Calculated properties

HISS run on Ga dangling bond (backed by two As and one O) with added O near the interface of Al2O3 on cation-terminated In0.5Ga0.5As(001), 0.4 Å inside In0.5Ga0.5As from interface 1, the cation-terminated top In0.5Ga0.5As (001) surface capped by Al2O3 (remark: one site in one model; a lower structure may be missing; the passivant also bonds to other atoms; includes a wider rearrangement of the stack; the same calculation in HSE06 missed its lab check) finished: (+1/-1) charge transition level above the VBM of In0.5Ga0.5As = 0.63 eV